First-principles data

compound & system & method & remark & result \\
\hline
slab of Pca2_1 Hf0.5Zr0.5O2(001) in contact on both sides with the Si face of short-circuited CoSi2(001) electrodes & 8 cation planes thick, ordered alloy, fluorite-type CoSi2 strained to fit the film, abrupt single-domain model, polarization counted from cubic fluorite, with 1/2 O added for each outermost cation at its top interface, polarized toward the top interface & LDA on r²SCAN+rVV10 geometries & the same calculation in HSE06 missed its lab check; the electrode is strained by up to 5.1% & electron barrier (interface that the polarization points away from) 1.15 eV; electron barrier (interface that the polarization points toward) 0.82 eV; hole barrier (interface that the polarization points away from) 2.82 eV; hole barrier (interface that the polarization points toward) 3.15 eV \\
a shorted capacitor of wurtzite Zn0.67Mg0.33O (0001) between N-ended WN(0001) electrodes & 8 cation planes thick, ordered alloy with zigzag chains of the rarer cation, NiAs-type WN strained to fit the film, abrupt single-domain model & HSE06 band edges on the r²SCAN+rVV10 line-up & this method missed its lab check; an electrode reconstructed; carriers spilled into the film in r2SCAN+rVV10, so barriers and fields reflect a pinned band edge, not the interface & electron barrier (interface that the polarization points away from) 2.64 eV; electron barrier (interface that the polarization points toward) 2.13 eV; hole barrier (interface that the polarization points away from) 0.83 eV; hole barrier (interface that the polarization points toward) 1.35 eV \\
short-circuited Ag(001)/BaTiO3(001)/Ag(001) capacitor with a tetragonal P4mm film & 17 cation planes, BaO termination, fcc Ag electrodes adopting the film's in-plane lattice, abrupt single-domain model & self-consistent HSE06 on r²SCAN+rVV10 geometries & the same calculation in HSE06 missed its lab check; sensitive to the k-mesh; a hybrid is unreliable in the metal & electron barrier (interface that the polarization points away from) 1.82 eV; electron barrier (interface that the polarization points toward) 0.97 eV; hole barrier (interface that the polarization points away from) 1.49 eV; hole barrier (interface that the polarization points toward) 2.34 eV \\
(0001)-oriented wurtzite Zn0.67Mg0.33O between short-circuited aluminum-terminated RuAl(001) electrodes & t = 8 cation layers, ordered zigzag chains of minority cations, RuAl (CsCl type) strained to film, monodomain, abrupt interfaces & LDA on r²SCAN+rVV10 geometries & the same calculation in HSE06 missed its lab check; the electrode is strained by up to 5.9%; sensitive to the k-mesh; carriers spilled into the film in r2SCAN+rVV10, so barriers and fields reflect a pinned band edge, not the interface & electron barrier (interface that the polarization points away from) -0.40 eV; electron barrier (interface that the polarization points toward) -0.69 eV; hole barrier (interface that the polarization points away from) 2.07 eV; hole barrier (interface that the polarization points toward) 2.36 eV \\
zero-bias MIM junction of FE Hf0.5Zr0.5O2(111) (Pca2_1) with Ru(0001) on both sides & 6 cation planes thick, ordered alloy, hcp Ru strained to fit the film, abrupt single-domain model, polarization counted from cubic fluorite, with Ge in place of all the outermost cations at its top interface, polarized toward the top interface & PBEsol with a finer k-mesh on r²SCAN+rVV10 geometries & the same calculation in HSE06 missed its lab check; the film became distorted at an interface & electron barrier (interface that the polarization points away from) 1.57 eV; electron barrier (interface that the polarization points toward) 2.01 eV; hole barrier (interface that the polarization points away from) 2.44 eV; hole barrier (interface that the polarization points toward) 1.99 eV \\
(0001)-oriented wurtzite-type Al0.86Sc0.14N between Mo-terminated MoN(0001) electrodes at zero bias & t = 8 cation layers, ordered zigzag chains of minority cations, MoN (NiAs type) strained to film, monodomain, abrupt interfaces & LDA on r²SCAN+rVV10 geometries & the same calculation in HSE06 missed its lab check & electron barrier (interface that the polarization points away from) 1.18 eV; electron barrier (interface that the polarization points toward) 1.73 eV; hole barrier (interface that the polarization points away from) 2.17 eV; hole barrier (interface that the polarization points toward) 1.62 eV \\
short-circuited Ni(111)/wurtzite ZnO(0001)/Ni(111) capacitor & 8-cation-layer film, fcc Ni electrodes strained to the film's lattice, monodomain, sharp interfaces & PBEsol with a finer k-mesh on r²SCAN+rVV10 geometries & the same calculation in HSE06 missed its lab check; a band edge is near the Fermi level in r2SCAN+rVV10, so carriers may spill into the film & electron barrier (interface that the polarization points away from) -0.60 eV; electron barrier (interface that the polarization points toward) 0.02 eV; hole barrier (interface that the polarization points away from) 1.31 eV; hole barrier (interface that the polarization points toward) 0.68 eV \\
zero-bias MIM junction of FE Hf0.5Zr0.5O2(001) (Pca2_1) with Mo(110) on both sides & 8 cation monolayers, chemically ordered alloy, epitaxially strained bcc Mo, ideal abrupt monodomain, nonpolar reference cubic fluorite, Al substituted for the electrode metal in the plane next to the film at the top interface, P pointing toward the bottom, away from the top interface & HSE06 band edges on the r²SCAN+rVV10 line-up & this method missed its lab check; an electrode reconstructed & electron barrier (interface that the polarization points away from) 1.71 eV; electron barrier (interface that the polarization points toward) 1.89 eV; hole barrier (interface that the polarization points away from) 4.05 eV; hole barrier (interface that the polarization points toward) 3.87 eV \\
(001)-oriented polar orthorhombic Hf0.5Zr0.5O2 film (space group Pca2_1) between two short-circuited TiN(110) electrodes & 8 cation layers, ordered alloy, rock-salt TiN strained to match the film, abrupt interfaces, single domain, polarization referenced to cubic fluorite & PBEsol on r²SCAN+rVV10 geometries & the same calculation in HSE06 missed its lab check & electron barrier (interface that the polarization points toward) 0.50 eV \\
(001) slab of HfO2 in the monoclinic P21/c phase between shorted Ru(0001) capacitor plates & 8 cation planes thick, clamped to the polar phase's lattice, twofold axis a along the polar phase's long axis, hcp Ru strained to fit the film, abrupt single-domain model & r²SCAN+rVV10 & the same calculation in HSE06 missed its lab check; the electrode is strained by up to 6.4% & electron barrier (mean of both interfaces) 1.46 eV; hole barrier (mean of both interfaces) 3.17 eV \\
zero-bias MIM junction of FE Hf0.5Zr0.5O2(001) (Pca2_1) with W(110) on both sides & 8 cation monolayers, chemically ordered alloy, epitaxially strained bcc W, ideal abrupt monodomain, nonpolar reference cubic fluorite, Nb substituted for the electrode metal in the plane next to the film at the top interface, P pointing toward the bottom, away from the top interface & PBEsol on r²SCAN+rVV10 geometries & the same calculation in HSE06 missed its lab check & electron barrier (interface that the polarization points away from) 0.95 eV; electron barrier (interface that the polarization points toward) 1.75 eV; hole barrier (interface that the polarization points away from) 3.11 eV; hole barrier (interface that the polarization points toward) 2.31 eV \\
a shorted capacitor of polar (Pca21) Hf0.5Zr0.5O2 (111) between Ir(111) electrodes & 6 cation planes thick, ordered alloy, fcc Ir strained to fit the film, abrupt single-domain model, polarization counted from cubic fluorite, with 1/2 O removed and 1/2 F added for each outermost cation at its top interface, polarized toward the top interface & PBEsol on r²SCAN+rVV10 geometries & the same calculation in HSE06 missed its lab check & electron barrier (interface that the polarization points away from) 1.79 eV; electron barrier (interface that the polarization points toward) 1.76 eV; hole barrier (interface that the polarization points away from) 2.20 eV; hole barrier (interface that the polarization points toward) 2.23 eV \\
(001)-oriented polar orthorhombic Hf0.5Zr0.5O2 (space group Pca2_1) between short-circuited tantalum-terminated TaN(111) electrodes & 8-cation-layer single-domain film, chemically ordered alloy, rock-salt TaN electrodes strained to match it, abrupt interfaces, polarization relative to cubic fluorite, H-enriched top interface (1/2 atom added per outermost cation), polarized toward the bottom electrode & TASK on r²SCAN+rVV10 geometries & the same calculation in HSE06 missed its lab check & electron barrier (interface that the polarization points away from) 1.13 eV; electron barrier (interface that the polarization points toward) 2.18 eV; hole barrier (interface that the polarization points away from) 4.23 eV; hole barrier (interface that the polarization points toward) 3.18 eV \\
shorted capacitor of tetragonal (P42/nmc) ZrO2 (100) between RuAl(110) electrodes & 8 cation planes thick, clamped to the polar phase's lattice, pseudocubic indices, fourfold axis in the plane along the polar phase's long axis, CsCl-type RuAl strained to fit the film, abrupt single-domain model & LDA on r²SCAN+rVV10 geometries & the same calculation in HSE06 missed its lab check & electron barrier (mean of both interfaces) 0.85 eV; hole barrier (mean of both interfaces) 3.14 eV \\
(0001)-oriented wurtzite-type Ga0.67Sc0.33N between Ti-terminated TiB2(0001) electrodes at zero bias & thickness 8 cation planes, zigzag-chain ordered alloy (minority cation), AlB2-type TiB2 electrodes strained to the film's lattice, monodomain & LDA on r²SCAN+rVV10 geometries & the same calculation in HSE06 missed its lab check; the electrode is strained by up to 5.3%; an interface reacted; rough, as the potential in the film isn't linear & electron barrier (interface that the polarization points away from) 0.71 eV; electron barrier (interface that the polarization points toward) 1.06 eV; hole barrier (interface that the polarization points away from) 2.33 eV; hole barrier (interface that the polarization points toward) 1.99 eV \\
a shorted capacitor of tetragonal (P4mm) KNbO3 (001) between TiN(001) electrodes & 16 cation planes thick, ending in NbO2 below and KO above, rock-salt TiN strained to fit the film, started as one domain, polarized toward the top interface, polarity named as it started & TASK on r²SCAN+rVV10 geometries & the same calculation in HSE06 missed its lab check; the electrode is strained by up to 6.0%; the film split into two opposed domains, so its polarization and field are only means; carriers spilled into the film in r2SCAN+rVV10, so barriers and fields reflect a pinned band edge, not the interface; rough, as the potential in the film isn't linear & electron barrier (interface that the polarization points away from) -0.29 eV; electron barrier (interface that the polarization points toward) -0.59 eV; hole barrier (interface that the polarization points away from) 2.67 eV; hole barrier (interface that the polarization points toward) 2.98 eV \\
shorted ferroelectric capacitor of (001)-oriented ZrO2 (space group Pca2_1) with SrO-terminated SrVO3(001) electrodes & film 8 cation planes thick, SrVO3 (cubic perovskite) strained to fit the film, abrupt monodomain interfaces, cubic-fluorite reference for polarization & self-consistent HSE06 on r²SCAN+rVV10 geometries & the same calculation in HSE06 missed its lab check; the electrode is strained by up to 6.3%; sensitive to spin; a hybrid is unreliable in the metal & electron barrier (interface that the polarization points away from) 1.64 eV; electron barrier (interface that the polarization points toward) 2.37 eV; hole barrier (interface that the polarization points away from) 3.90 eV; hole barrier (interface that the polarization points toward) 3.17 eV \\
short-circuited Mo(110)/wurtzite Al0.67Sc0.33N(0001)/Mo(110) capacitor & 8 cation planes thick, ordered alloy with zigzag chains of the rarer cation, bcc Mo strained to fit the film, abrupt single-domain model, with 1 N removed and 1 O added for each outermost cation at its top interface, polarized toward the top interface & PBEsol on r²SCAN+rVV10 geometries & the same calculation in HSE06 missed its lab check & electron barrier (interface that the polarization points away from) 0.64 eV; electron barrier (interface that the polarization points toward) 0.66 eV; hole barrier (interface that the polarization points away from) 2.07 eV; hole barrier (interface that the polarization points toward) 2.05 eV \\
zero-bias MIM junction of FE ZrO2(001) (Pca2_1) with Mo(110) on both sides & 8 cation planes thick, bcc Mo strained to fit the film, abrupt single-domain model, polarization counted from cubic fluorite, with 1/2 O removed and 1/2 N added for each outermost cation at its top interface, polarized away from the top interface & r²SCAN+rVV10 & the same calculation in HSE06 missed its lab check & electron barrier (interface that the polarization points away from) 1.29 eV; electron barrier (interface that the polarization points toward) 1.37 eV; hole barrier (interface that the polarization points away from) 3.12 eV; hole barrier (interface that the polarization points toward) 3.03 eV \\
shorted capacitor of tetragonal (P4mm) PbTiO3 (001) on SrO-ended SrRuO3(001) and under SrO-ended SrMoO3(001) & 17 cation planes thick, ending in TiO2, cubic perovskite SrRuO3 and cubic perovskite SrMoO3 strained to fit the film, abrupt single-domain model, polarized away from the top interface & r²SCAN+rVV10 & the same calculation in HSE06 missed its lab check; carriers spilled into the film in r2SCAN+rVV10, so barriers and fields reflect a pinned band edge, not the interface & electron barrier (interface that the polarization points away from) 0.81 eV; electron barrier (interface that the polarization points toward) -0.39 eV; hole barrier (interface that the polarization points away from) 1.18 eV; hole barrier (interface that the polarization points toward) 2.38 eV \\
shorted ferroelectric capacitor of (001)-oriented Hf0.5Zr0.5O2 (space group Pca2_1) with NiO2-terminated LaNiO3(001) electrodes & 8 cation planes thick, ordered alloy, cubic perovskite LaNiO3 strained to fit the film, abrupt single-domain model, polarization counted from cubic fluorite & HSE06 band edges on the r²SCAN+rVV10 line-up & this method missed its lab check; the electrode is strained by up to 6.2%; an electrode reconstructed; a band edge is near the Fermi level in r2SCAN+rVV10, so carriers may spill into the film & electron barrier (interface that the polarization points away from) 4.94 eV; electron barrier (interface that the polarization points toward) 4.76 eV; hole barrier (interface that the polarization points away from) 0.83 eV; hole barrier (interface that the polarization points toward) 1.00 eV \\
short-circuited Pd(001)/wurtzite Al0.67Sc0.33N(0001)/Pd(001) capacitor & 8-cation-layer monodomain film, zigzag-chain ordering of the minority cation, abrupt interfaces, face-centered cubic palladium strained to match & TASK on r²SCAN+rVV10 geometries & the same calculation in HSE06 missed its lab check; the electrode is strained by up to 6.7%; an electrode reconstructed & electron barrier (interface that the polarization points away from) 2.51 eV; electron barrier (interface that the polarization points toward) 1.89 eV; hole barrier (interface that the polarization points away from) 1.26 eV; hole barrier (interface that the polarization points toward) 1.89 eV \\
short-circuited TiC(110)/wurtzite AlN(0001)/TiC(110) capacitor & thickness 8 cation planes, NaCl-type TiC strained to the film, monodomain & spin-polarized r²SCAN+rVV10 on geometries relaxed without spin & the same calculation in HSE06 missed its lab check; an electrode reconstructed; an interface reacted & electron barrier (interface that the polarization points away from) 2.65 eV; electron barrier (interface that the polarization points toward) 2.28 eV; hole barrier (interface that the polarization points away from) 2.27 eV; hole barrier (interface that the polarization points toward) 2.64 eV \\
short-circuited Pt(111)/wurtzite Al0.67Sc0.33N(0001)/Pt(111) capacitor & 8 cation planes thick, ordered alloy with zigzag chains of the rarer cation, fcc Pt strained to fit the film, single domain, with 1/3 F added for each outermost cation at its top interface, polarized toward the top interface & HSE06 band edges on the r²SCAN+rVV10 line-up & this method missed its lab check & electron barrier (interface that the polarization points away from) 2.08 eV; electron barrier (interface that the polarization points toward) 1.27 eV; hole barrier (interface that the polarization points away from) 1.91 eV; hole barrier (interface that the polarization points toward) 2.72 eV \\
a shorted capacitor of polar (Pca21) ZrO2 (001) on Ti-ended TiN(111) and under Mo(110) & 8 cation planes thick, rock-salt TiN and bcc Mo strained to fit the film, abrupt single-domain model, polarization counted from cubic fluorite, polarized away from the top interface & HSE06 band edges on the r²SCAN+rVV10 line-up & this method missed its lab check; a band edge is near the Fermi level in r2SCAN+rVV10, so carriers may spill into the film; electrons in the film probably pin an interface's barrier & electron barrier (interface that the polarization points away from) 1.75 eV; electron barrier (interface that the polarization points toward) 0.64 eV; hole barrier (interface that the polarization points away from) 3.82 eV; hole barrier (interface that the polarization points toward) 4.93 eV \\
a shorted capacitor of wurtzite Ga0.67Sc0.33N (0001) between N-ended ZrN(111) electrodes & 8 cation planes thick, ordered alloy with zigzag chains of the rarer cation, rock-salt ZrN strained to fit the film, abrupt single-domain model & r²SCAN+rVV10 & the same calculation in HSE06 missed its lab check; an electrode reconstructed & electron barrier (interface that the polarization points away from) 2.94 eV; electron barrier (interface that the polarization points toward) 1.39 eV; hole barrier (interface that the polarization points away from) 0.47 eV; hole barrier (interface that the polarization points toward) 2.02 eV \\
(0001)-oriented wurtzite-type Al0.86Sc0.14N between N-terminated WN(0001) electrodes at zero bias & t = 8 cation layers, ordered zigzag chains of minority cations, WN (NiAs type) strained to film, monodomain, abrupt interfaces & TASK on r²SCAN+rVV10 geometries & the same calculation in HSE06 missed its lab check; an electrode reconstructed & electron barrier (interface that the polarization points away from) 3.58 eV; electron barrier (interface that the polarization points toward) 3.96 eV; hole barrier (interface that the polarization points away from) 0.99 eV; hole barrier (interface that the polarization points toward) 0.61 eV \\
a shorted capacitor of polar (Pca21) Hf0.5Zr0.5O2 (001) between O-ended RuO2(100) electrodes & 8 cation planes thick, ordered alloy, rutile RuO2 strained to fit the film, abrupt single-domain model, polarization counted from cubic fluorite, with 1/2 O removed for each outermost cation at its top interface, polarized away from the top interface & HSE06 band edges on the r²SCAN+rVV10 line-up & this method missed its lab check; sensitive to spin & electron barrier (interface that the polarization points away from) 2.60 eV; electron barrier (interface that the polarization points toward) 2.22 eV; hole barrier (interface that the polarization points away from) 3.16 eV; hole barrier (interface that the polarization points toward) 3.53 eV \\
(001)-oriented polar orthorhombic Hf0.5Zr0.5O2 film (space group Pca2_1) between two short-circuited RuAl(110) electrodes & 8 cation planes thick, ordered alloy, CsCl-type RuAl strained to fit the film, abrupt single-domain model, polarization counted from cubic fluorite, with 1/2 O added and 1/2 H added for each outermost cation at its top interface, polarized away from the top interface & PBEsol on r²SCAN+rVV10 geometries & the same calculation in HSE06 missed its lab check & electron barrier (interface that the polarization points away from) 1.38 eV; electron barrier (interface that the polarization points toward) 1.47 eV; hole barrier (interface that the polarization points away from) 2.66 eV; hole barrier (interface that the polarization points toward) 2.57 eV \\